Computed values

Rb₂AuCuO₄ [#38], lattice fixed to that of Cs₂AuCuO₄
functional: DFT (PBEsol)
remark: doubtful
mean distance to the nearest neighbour: 2.110 Å

ScGa₂AlO₆ [#146], biaxially strained by +3% in the (0001) plane, cell otherwise fixed
functional: DFT (PBE)
mean distance to the nearest neighbour: 1.979 Å
shortest distance from Ga to its first shell of neighbours: 1.995 Å
longest distance from Ga to its first shell of neighbours: 2.197 Å

SrBaHf2O6 [P4/mmm], -1.5% uniaxial strain along [110], other dimensions held
functional: DFT-LDA
mean distance to the nearest neighbour: 2.194 Å
shortest distance from Sr to its first shell of neighbours: 2.845 Å
longest distance from Sr to its first shell of neighbours: 2.892 Å

ordered Ge₀.₃₇₅Si₀.₆₂₅ [#38], under uniaxial strain of -2.4% in the [010] direction, other dimensions fixed
functional: DFT-LDA
mean distance to the nearest neighbour: 2.339 Å
shortest distance from Si to its first shell of neighbours: 2.323 Å
longest distance from Si to its first shell of neighbours: 2.370 Å

ZrMo₅N₆ [#12], biaxially strained by +1.6% in the (001) plane, cell otherwise fixed
functional: DFT (r2SCAN)
mean distance to the nearest neighbour: 2.180 Å
shortest distance from N to its first shell of neighbours: 2.155 Å
longest distance from N to its first shell of neighbours: 2.310 Å

MgCdSn₂O₄ [#6], lattice fixed to that of MgCdZn₂O₄
functional: DFT (PBEsol)
mean distance to the nearest neighbour: 1.975 Å
mean distance from the Sn site to its 4 nearest neighbours: 2.137 Å

Ca₂MgPbGe₂ [#115], biaxially strained by +2.4% in the (110) plane, cell otherwise fixed
functional: DFT (PBE)
mean distance to the nearest neighbour: 3.085 Å
shortest distance from Ca to its first shell of neighbours: 3.117 Å
longest distance from Ca to its first shell of neighbours: 3.654 Å

HfNbCr₂Al₂C₂ [#156], lattice fixed to that of NbMoCr₂Al₂C₂
functional: DFT-LDA
mean distance to the nearest neighbour: 2.152 Å
mean distance from the Hf site to its 3 nearest neighbours: 2.181 Å